DFT results

At the DFT-r2SCAN level, ordered In0.2Ga0.6Al0.2 (C2/m) shows a 4p orbital population per Ga atom (occupied states) of 1.9, a centre of gravity of the occupied Ga 4p states with respect to the Fermi energy of -3.82 eV, a 3p orbital population per Al atom (occupied states) of 2.0 and a centre of gravity of the occupied Al 3p states with respect to the Fermi energy of -4.33 eV.

According to DFT-r2SCAN, Y3ZnSn2 (Pnma) has a 4d orbital population per Y atom (occupied states) of 2.1, a centre of gravity of the occupied Y 4d states with respect to the Fermi energy of -1.81 eV, a 3d orbital population per Zn atom (occupied states) of 9.9, a centre of gravity of the occupied Zn 3d states with respect to the Fermi energy of -7.68 eV, a 5s orbital population per Sn atom (occupied states) of 1.4 and a centre of gravity of the occupied Sn 5s states with respect to the Fermi energy of -7.76 eV.

According to DFT-r2SCAN, Ba6IrPdAg2 (R3) has a 4d orbital population per Ag atom (occupied states) of 9.9 and a centre of gravity of the occupied Ag 4d states with respect to the Fermi energy of -4.95 eV.

According to DFT-r2SCAN, Sr3RhZn (Pmmn) has a 4d orbital population per Rh atom (occupied states) of 9.1, a centre of gravity of the occupied Rh 4d states with respect to the Fermi energy of -1.80 eV, a 3d orbital population per Zn atom (occupied states) of 10 and a centre of gravity of the occupied Zn 3d states with respect to the Fermi energy of -7.34 eV.

According to DFT-r2SCAN, Mn4Zn2CN (P-3m1) has a 2p orbital population per N atom (occupied states) of 4.4 and a centre of gravity of the occupied N 2p states with respect to the Fermi energy of -5.74 eV.

According to DFT-r2SCAN, TaWMoMn (F-43m) has a 3d orbital population per Mn atom (occupied states) of 5.9 and a centre of gravity of the occupied Mn 3d states with respect to the Fermi energy of -1.99 eV.

According to DFT-r2SCAN, NbPd9Au2 (P4/mmm) has a 4d orbital population per Nb atom (occupied states) of 3.9, a centre of gravity of the occupied Nb 4d states with respect to the Fermi energy of -3.40 eV, a 4d orbital population per Pd atom (occupied states) of 9.3, a centre of gravity of the occupied Pd 4d states with respect to the Fermi energy of -2.68 eV, a 5d orbital population per Au atom (occupied states) of 9.7 and a centre of gravity of the occupied Au 5d states with respect to the Fermi energy of -4.07 eV.

According to DFT-r2SCAN, CaRu4As12 (Im-3) has a 4d orbital population per Ru atom (occupied states) of 7.5, a centre of gravity of the occupied Ru 4d states with respect to the Fermi energy of -1.90 eV, a 4s orbital population per As atom (occupied states) of 1.7, a centre of gravity of the occupied As 4s states with respect to the Fermi energy of -10.65 eV, a 4p orbital population per As atom (occupied states) of 3.3 and a centre of gravity of the occupied As 4p states with respect to the Fermi energy of -3.12 eV.